{"formula": "non-crystalline GeS2", "case": "one Ne atom, at the bottleneck of one simulation cell, centered 2.5 Å from the nearest atom of the unperturbed glass, shortest guest–host contact Ne···S 2.80 Å", "xc": "transition-state theory on r²SCAN+rVV10", "remark": "not checked against measurements; a learned potential made the glass; the top is approximate, as no saddle converged; uncertain by an order of magnitude or more; a real film may be far more permeable", "log10(P in mol/m/s/Pa) for the given cell, dilute-gas regime, 25 °C": -19.3, "log10(P in mol/m/s/Pa) for the given cell, dilute-gas regime, 200 °C": -17.2, "log10(P in mol/m/s/Pa) for the given cell, dilute-gas regime, 400 °C": -16.2}
{"formula": "(110)-oriented RuAl with Al(N(CH3)2)2Cp adsorbed on its Al/Ru-terminated surface", "xc": "RPBE//rev-vdW-DF2", "remark": "the same calculation in rev-vdW-DF2 missed its lab check on binding energies; an adsorbate's ring lies on the surface, and has nearly left its metal", "Gibbs adsorption energy within the harmonic approximation at 200 °C and 10 Pa [eV]": 0.34, "Gibbs adsorption energy within the harmonic approximation at 300 °C and 10 Pa [eV]": 0.72, "Gibbs adsorption energy within the harmonic approximation at 400 °C and 10 Pa [eV]": 1.09}
{"formula": "Ge(100)-(2×1) with every dimer capped by one OH and one H, the OH groups aligned on one side of the row", "case": "surface O atom (bonded to Ge, and to Hf of the adsorbate; 0.1 Å above the adsorbate-free surface's top heavy atom) beside reacted HfCp(NMe2)3 (turned into C11H24HfN3 (with H from the slab, on O)), coverage 0.78 × 10¹⁴ cm⁻²", "xc": "HSE06 ΔSCF on r²SCAN+rVV10 geometries", "remark": "its lab check passed, but had no case like this; other products may be lower", "O 1s core ionization energy (relative to the vacuum level of the surface with no adsorbate, calibrated using one experimental peak) [eV]": 534.44}
{"formula": "α-cristobalite SiO2(101) with 2.4 OSiMe3 and 2.4 OH per nm²", "case": "O atom (in COS; bonded to C, and to Si of the surface; accepting an H bond from O) of reacted COS (turned into C2H3OS (with CH3 from the slab, on Si)), coverage 0.61 per nm²", "xc": "HSE06 ΔSCF on r²SCAN+rVV10 geometries", "remark": "its lab check passed, but had no case like this; one of several forms of this termination; other products may be lower", "O 1s core ionization energy (relative to the vacuum level of the surface with no adsorbate, calibrated using one experimental peak) [eV]": 537.81, "O 1s core-level shift with respect to the substrate line [eV]": 0.59}
{"formula": "diamond cubic Si", "sg": "Fd-3m", "case": "N on Si's site next to Te on Si's site, in its lowest form at each charge", "xc": "HSE", "formation energy relative to the unstrained crystal at -1.5% hydrostatic volume strain, charge +1, Fermi energy at the valence band edge [meV]": -92, "formation energy relative to the unstrained crystal at +1.5% hydrostatic volume strain, charge +1, Fermi energy at the valence band edge [meV]": 86, "change in defect formation energy at -2% biaxial strain in the (001) plane, most favorable orientation, charge state +1, Fermi level at the VBM [meV]": -89, "change in defect formation energy at +2% biaxial strain in the (001) plane, most favorable orientation, charge state +1, Fermi level at the VBM [meV]": 287, "ΔE_form (-1% strain, uniaxial stress ∥ [110], q = +1, EF at VBM, most stable orientation) [meV]": -42, "ΔE_form (+1% strain, uniaxial stress ∥ [110], q = +1, EF at VBM, most stable orientation) [meV]": -9}
{"formula": "the reaction Ti(CH3)Cl3* → TiCl3* + CH3* on Al-terminated Al3Ti(110) precovered with 10.7 C per nm²", "case": "1.4 nm² cell", "xc": "r²SCAN+rVV10//rev-vdW-DF2", "remark": "the same calculation in rev-vdW-DF2 missed its lab check on clean surfaces' barriers; the layer has a lower arrangement that the search missed; the surface itself rearranges; counts from the reactant's rearranged layer; the top may be too high, as its layer is in a higher form than the reactant's; may include a further rebuilding of the surface; the clean surface was searched harder than the layer", "transition-state destabilization relative to the clean surface, both energies referenced to the gas (positive = less stable) [eV]": -1.96}
{"formula": "slab of W(110) with preadsorbed O (0.50 ML, 2×1 pattern, threefold hollow positions) and 21.2 F atoms subsequently adsorbed per nm²", "case": "1.13 nm² surface cell", "xc": "RPBE//r²SCAN+rVV10", "remark": "a rebuilt layer, which a real surface needn't reach; r2SCAN+rVV10 missed its lab check on level shifts", "electron work function [eV]": 6.19, "Δφ vs. the unmodified surface [eV]": 1.35}
{"formula": "single Ag atom adsorbed on the Cu(110) surface at a biaxial tensile strain of 1.5%", "xc": "transition-state theory on RPBE with r²SCAN+rVV10's prefactor", "remark": "not checked against measurements; the prefactor is assumed, and may be tenfold off", "single-path rate of place exchange between adatom and surface atom at 25 °C [s⁻¹]": 94000, "single-path rate of place exchange between adatom and surface atom at 100 °C [s⁻¹]": 2.7e+06, "single-path rate of place exchange between adatom and surface atom at 250 °C [s⁻¹]": 1.2e+08, "single-path rate of place exchange between adatom and surface atom at 400 °C [s⁻¹]": 1e+09}
{"formula": "hydroxyl-covered monoclinic ZrO2(-111) with 4.5 bridged OH groups per nm²", "case": "band of the rock of CH3 bonded to Si (the higher in wavenumber of 2 such; 3 modes per cell) at the reacting site after the step O-H* + SiMe3(NMe2) → O-SiMe3* + HNMe2, cell area 1.3 nm²", "xc": "GGA-PBEsol", "remark": "such values missed their lab check in r2SCAN+rVV10; the product may have lower forms", "harmonic band position averaged over modes with intensities as weights [cm^-1]": 827}
{"formula": "gas-phase ion-pair formation e⁻ + TaCl4(OMe) → TaCl3(OMe)⁺ + Cl⁻ + e⁻", "xc": "CCSD(T)//ωB97X-D3(BJ)", "remark": "not checked against measurements", "thermochemical threshold at 0 K [eV]": 6.78}
{"formula": "bond cleavage in N2H4* to yield NH2NH* and H* on Ir(211) with an acetylacetonate adlayer of 1.6 ligands nm⁻²", "case": "1.82 nm² cell, acac: acetylacetonate", "xc": "rev-vdW-DF2", "remark": "the layer has a lower arrangement that the search missed; the layer rearranges into a lower form than its reference; the search may have missed a lower arrangement of the layer", "r(N···H) of the scissile bond in the transition structure [angstrom]": 1.49, "magnitude of the imaginary frequency at the transition state in the rigid-slab approximation [cm^-1]": 1022, "net Bader charge of the adsorbate at the transition state [e]": 0.05, "E_ZPE(TS) − E_ZPE(IS) [eV]": -0.24}
{"formula": "hafnon (hafnium(IV) silicate)", "case": "complex formed by Si-site Al and O-site F, charge 0, atom: F with 1 Al at 1.76 Å and 2 Hf at 2.18 to 2.43 Å, part of the defect", "xc": "r²SCAN", "ground-state partial charge on fluorine from Bader analysis [e]": -0.84}
{"formula": "wurtzite aluminium nitride", "case": "complex formed by N-site S and an Al vacancy, charge +1, spin 3/2, about Cs symmetry, nucleus: Al with 4 N at 1.88 to 1.89 Å, 1.88 Å from the atom with the most spin, mean of 2 alike, the higher in isotropic coupling's size of 2 such", "xc": "r²SCAN on HSE06 geometries", "remark": "the ground state is unsure; the isotropic part lacks core polarization", "²⁷Al isotropic hyperfine coupling constant [MHz]": -10.1, "b(²⁷Al) = (A∥ − A_iso)/2 [MHz]": 0.25}
{"formula": "SiF4 + CH3CH(CH3)OH → SiF3OCH(CH3)2 + HF (gas-phase protonolysis)", "xc": "transition-state theory with Eckart tunneling on r²SCAN-D4//ωB97X-D3(BJ)", "remark": "the same calculation in ωB97M-V missed its lab check on rates", "log10 of the high-pressure-limit rate constant (cm³ molecule⁻¹ s⁻¹) at 100 °C": -23.0, "log10 of the high-pressure-limit rate constant (cm³ molecule⁻¹ s⁻¹) at 200 °C": -21.3, "log10 of the high-pressure-limit rate constant (cm³ molecule⁻¹ s⁻¹) at 300 °C": -20.1, "log10 of the high-pressure-limit rate constant (cm³ molecule⁻¹ s⁻¹) at 400 °C": -19.3}
{"formula": "Ni3Si (trinickel silicide)", "sg": "Pm-3m", "case": "cadmium impurity atoms dissolved, chemical potentials bounded by the elemental phases or spontaneous vacancy formation, competing compounds not considered", "xc": "PBEsol on r²SCAN geometries", "remark": "the same calculation in r2SCAN missed its lab check; this route is in doubt", "activation energy for Ni-vacancy-mediated diffusion at equilibrium under Ni-rich conditions, referenced to the most stable site [eV]": 3.74, "Q (V_Ni mechanism, equilibrium, Si-rich, from the most stable site) [eV]": 1.81}
{"formula": "HfZrO4 (hafnium zirconate)", "sg": "Pc", "case": "complex formed by Hf-site Y and a H interstitial, polar orthorhombic phase, Hf and Zr in alternate (001) planes, charge +1, spin 1/2, about C1 symmetry, nucleus: O with 2 Zr at 2.11 to 2.16 Å, 1 O at 2.34 Å and 1 Y at 2.38 Å, with the most spin", "xc": "HSE", "site-projected net spin of p character (PAW sphere) [electrons]": 0.511}